harmonic transition-state theory on RPBE//rev-vdW-DF2 gives *SiCl$_{2}$(CH$_{3}$)$_{2}$ → *SiCl(CH$_{3}$)$_{2}$ + *Cl over Ru(0001) (remark: the reactant is unbound in this method, so this means little) a log10 k$_{fwd}$ (s⁻¹) at 200 °C of 4.9, a log10 k$_{fwd}$ (s⁻¹) at 300 °C of 6.2 and a log10 k$_{fwd}$ (s⁻¹) at 400 °C of 7.1.
harmonic transition-state theory on r²SCAN+rVV10//rev-vdW-DF2 gives the Mo(CO)$_{2}$* fragmentation step giving Mo(CO)* + CO* on an Mo(321) slab (remark: the same calculation in rev-vdW-DF2 missed its lab check on barriers; the saddle has no imaginary mode on a rigid slab) a log10 k$_{fwd}$ (s⁻¹) at 200 °C of 5.5, a log10 k$_{fwd}$ (s⁻¹) at 300 °C of 6.7, a log10 k$_{fwd}$ (s⁻¹) at 400 °C of 7.6 and a log10 of the reverse rate constant in s⁻¹ at 300 °C, per site at unit coverages of 8.8.